## Ia-3 Sc2O3(110)/I-42d SiO2(100) stack
r2SCAN+rVV10 results
shortest nearest-neighbour distance across the interface: 1.61 Å

## Fm-3m VH2(111)/R3m InSe(0001) stack
r2SCAN+rVV10 results
shortest nearest-neighbour distance across the interface: 2.51 Å
interfacial dipole energy: 0.22 eV

## Fm-3m Ag(111)/Fm-3m YN(100) stack
r2SCAN+rVV10 results
shortest nearest-neighbour distance across the interface: 2.47 Å
interfacial dipole energy: 1.68 eV

## Pm-3m TbZn(100) on P4/nmm SmSF(001)
r2SCAN+rVV10 results
shortest nearest-neighbour distance across the interface: 2.62 Å
interfacial dipole energy: -1.54 eV